| compound | case | theory | remark | result |
|---|---|---|---|---|
| SiH$_2$I$_2$ on CH$_3$-terminated Si(111), all top-layer Si dangling bonds capped by CH$_3$ | molecular adsorbate, areal density 0.87 nm⁻² | rev-vdW-DF2//r2SCAN+rVV10 | not checked against measurements | binding energy to the surface (negative if bound) -0.32 eV |
| tBuCOOH adsorbed on hydroxylated α-Al2O3(0001), with 15.3 bridging OH per nm² | coverage 0.73 per nm², intact | ωB97M-V//r2SCAN+rVV10 | not checked against measurements | binding energy to the surface (negative if bound) -1.05 eV |
| SiH2(NMe2)2 adsorbed on bare C54-TiSi2(001) | molecular adsorbate, areal density 0.64 nm⁻² | rev-vdW-DF2 | not checked against measurements; the thin slab distorts; the surface is metastable, as it has a lower form | binding energy to the surface (negative if bound) -1.98 eV |
| atomic F adsorbed on bare Ru(0001) | coverage 0.99 per nm² | RPA@PBEsol//r2SCAN+rVV10 | not checked against measurements | binding energy to the surface (negative if bound) -3.43 eV |
| SiHI$_3$ adsorbate on the silicon-terminated (112) face of tetragonal-phase WSi$_2$ | - | r2SCAN+rVV10//rev-vdW-DF2 | the same calculation in rev-vdW-DF2 missed its lab check; a pose with a barely broken bond is lower; some starts fell apart, so it may be short-lived | ΔE$_{ads}$ (negative for stable adsorption) -0.73 eV; formation energy referenced to gas-phase HI, SiH$_4$ and H$_2$ -2.83 eV |
| BF$_3$ on a single free h-BN sheet | molecular adsorbate, areal density 0.74 nm⁻² | r2SCAN+rVV10 | not checked against measurements | binding energy to the surface (negative if bound) -0.28 eV |
| Cu(hfac)2 adsorbed on Al-terminated θ-CuAl2(001) precovered with 0.5 hfac per nm² | 1.83 nm² cell, hfac: hexafluoroacetylacetonate | RPBE//rev-vdW-DF2 | the same calculation in rev-vdW-DF2 missed its lab check on clean surfaces; an adsorbed state may be short-lived; it may split as it lands | ΔE$_{ads}$ (negative for stable adsorption) -2.60 eV; change in E$_{ads}$ with respect to the pristine surface (positive = less strongly bound) 0.68 eV |
| HfI$_4$/TiN(100) adsorption system with a bare substrate | molecular adsorbate, areal density 0.86 nm⁻² | vdW-DF2 | the same calculation in r2SCAN+rVV10 missed its lab check | binding energy to the surface (negative if bound) -2.56 eV |